Calculated properties

When Ag6BaAs2 (P4/mmm) is calculated with HSE06 with spin-orbit coupling, the narrowing of HSE06's band gap by spin-orbit coupling is 0.00 eV.
When BiSbTe2 (P3m1) is calculated with HSE06 with spin-orbit coupling, the narrowing of HSE06's band gap by spin-orbit coupling is 0.00 eV and the band gap by HSE06 without spin-orbit coupling is 0.00 eV.